Simulation summary

r2SCAN meta-GGA predicts that AlAs8Ga3In4 in #115 (uniaxial strain ε = -3% along [110]) has a volume of 25.3 Å³/atom.

vdW-DF3-opt1 predicts that BiO4Sc in #65 (under biaxial strain of -0.5% in the (010) plane) has a volume of 12.9 Å³/atom.